| Formula | System | Theory | Remark | Removal energy (at the easiest site found, with any ligands taken from the surface) [eV] |
|---|---|---|---|---|
| originally adsorbate-free Si(100) with buckled dimer rows in p(2×2) order, with 1.7 HBr nm⁻² added by adsorption | removal of one surface atom as SiBr(g), 1.18 nm² supercell | RPBE//r2SCAN+rVV10 | not checked against measurements; an upper bound | 5.24 |
| amorphous HfO₂ with an initial OH density of 6.7 × 10¹⁴ cm⁻², after adsorbing 5.0 × 10¹⁴ HCl cm⁻² | removal of one surface atom as HfCl4(g), 1.20 nm² supercell | rev-vdW-DF2//r2SCAN+rVV10 | not checked against measurements; a rebuilt layer, which a real surface needn't reach; an upper bound; one patch of a glass that a learned potential made | 4.39 |
| (-111) surface of hydroxylated monoclinic ZrO₂, 4.5 bridging OH groups per nm², following adsorption of 4.5 HCl per nm² | removal of one surface atom as ZrCl4(g), 1.33 nm² supercell | rev-vdW-DF2//r2SCAN+rVV10 | not checked against measurements; a rebuilt layer, which a real surface needn't reach; an upper bound | 6.90 |
| initially bare Al(111), after adsorbing 10.9 Br per nm² | removal of one surface atom as AlBr2(g), 0.83 nm² cell | rev-vdW-DF2//r2SCAN+rVV10 | not checked against measurements; a rebuilt layer, which a real surface needn't reach; an upper bound | 2.15 |
| RuO₂(110), initially unterminated, after 7.7 O/nm² were exchanged for 2 Cl each | removal of one surface atom as RuCl4(g), 1.18 nm² supercell | RPBE//r2SCAN+rVV10 | not checked against measurements; a rebuilt layer, which a real surface needn't reach; an upper bound; its electronic state is in doubt | -0.10 |
| initially clean RuAl(110) after adsorption of 12.0 I atoms per nm² | removal of one surface atom as AlI3(g), 1.00 nm² supercell | RPBE//r2SCAN+rVV10 | not checked against measurements; a rebuilt layer, which a real surface needn't reach; an upper bound; r2SCAN+rVV10's magnetism here may be an artefact | -0.22 |
| initially bare Cu(110), after adsorbing 8.4 F per nm² | removal of one surface atom as Cu(g), 0.72 nm² cell | r2SCAN+rVV10 | not checked against measurements; an upper bound | 4.39 |
| initially bare InP(110), after adsorbing 2.7 F per nm² | removal of one surface atom as PF3(g), 1.47 nm² cell | rev-vdW-DF2//r2SCAN+rVV10 | not checked against measurements; a rebuilt layer, which a real surface needn't reach; an upper bound | 1.45 |
| originally bare rutile-type TiO₂(110) slab with 3.5 O nm⁻² removed and 2 F added in place of each | removal of one surface atom as TiF4(g), 1.15 nm² supercell | HSE06//r2SCAN+rVV10 | not checked against measurements; an upper bound; sensitive to the slab's thickness | 2.92 |
| rearranged form of amorphous Si3N4 with NH2 and NH, after adsorbing 5.2 HF per nm² | removal of one surface atom as NH3(g), 1.16 nm² cell | r2SCAN+rVV10 | not checked against measurements; a rebuilt layer, which a real surface needn't reach; an upper bound; one patch of a glass that a learned potential made | 0.51 |
| initially bare Si0.5Ge0.5(100), with buckled dimers (p(2×2)), after adsorbing 4.9 F per nm² | removal of one surface atom as GeF4(g), 1.23 nm² supercell | rev-vdW-DF2//r2SCAN+rVV10 | not checked against measurements; a rebuilt layer, which a real surface needn't reach; an upper bound; one random arrangement of the alloy | 7.54 |
| TiN(100), initially unterminated, after 2.8 N/nm² were exchanged for 2 O each | removal of one surface atom as TiO2(g), 0.71 nm² supercell | RPBE//r2SCAN+rVV10 | not checked against measurements; a rebuilt layer, which a real surface needn't reach; an upper bound | 4.70 |
| 4H-SiC(0001), with one H on each top Si atom, after adsorbing 1.0 HF per nm² | removal of one surface atom as SiF(g), 0.98 nm² supercell | RPBE//r2SCAN+rVV10 | not checked against measurements; a rebuilt layer, which a real surface needn't reach; an upper bound; on the hexagonally stacked one of this polytype's two terraces | 8.49 |
| originally adsorbate-free (111) facet of bixbyite Y₂O₃ after an uptake of 9.3 HCl per nm² | removal of one surface atom as H2O(g), 1.94 nm² supercell | RPBE//r2SCAN+rVV10 | not checked against measurements; a rebuilt layer, which a real surface needn't reach; an upper bound | 0.57 |
| initially bare wurtzite ZnO(10-10) after O → 2 Cl substitution of 6.0 O per nm² | removal of one surface atom as ZnCl2(g), 1.34 nm² supercell | HSE06//r2SCAN+rVV10 | not checked against measurements; an upper bound | 1.92 |
| structurally rearranged OH-functionalized amorphous InGaZnO₄ surface following OH-to-F ligand exchange at 3.4 nm⁻² | removal of one surface atom as ZnF2(g), 1.16 nm² supercell | RPBE//r2SCAN+rVV10 | not checked against measurements; an upper bound; one patch of a glass that a learned potential made | 2.84 |